According to r2SCAN+U, NbV3(PO4)6 in P1 has a cell volume per atom of 13.2 Å³/atom. According to r2SCAN+rVV10 shifted to the HSE06 gap, MgSe in R-3m has a refractive index in the long-wavelength limit of 1.99, an ε_inf of 3.98, a n(589 nm) of 2.07, a long-wavelength Δn of 0.046, a Δn at 589 nm of 0.047 and a V-number of 19. As measured, MgSe (rock salt, Fm-3m) has a refractive index of 2.44 (at 589 nm). As measured, MgSe (rock-salt, Fm-3m) has an electronic permittivity of 5.95.